DFT results

1. molybdenum (110) (clean starting surface, added hydrogen coverage 3.6 nm⁻²), recoil ejection of MoH from the surface, MoH with its shared ligands kicked outward normal to the surface, its Mo bonded to 10 surface Mo atoms and its H atoms making 2 bonds to surface Mo, Mo 1.07 Å under the uppermost atom, 0.84 nm², 0 K, one run at 8.011 eV recoil, fragment being the kicked atoms carrying any ligands that held on, minus any that split away: r2SCAN molecular dynamics sum of the atomic-sphere magnetic moments of the departing fragment at 143.49 fs 4.46 Bohr magnetons, sum of the atomic-sphere magnetic moments of the departing fragment at 189.5 fs 4.53 Bohr magnetons, sum of the atomic-sphere magnetic moments of the departing fragment at 242.23 fs 4.55 Bohr magnetons
2. fluorinated monoclinic HfO₂(1̄11) surface with 18.3 F atoms per nm², recoil ejection of HfF from the surface, HfF (bridging ligands included) given a 22.28 eV kick normal to and out of the surface, 3 Hf-O, 3 Hf-F and 1 F-Hf bonds to the surface, Hf lying 2.23 Å below the top atom, 1.31 nm² lateral cell, 0 K, one MD run, desorbing fragment = kicked atoms with retained ligands, minus any that broke loose: r2SCAN molecular dynamics sum of the atomic-sphere magnetic moments of the departing fragment at 262.76 fs 0.00 Bohr magnetons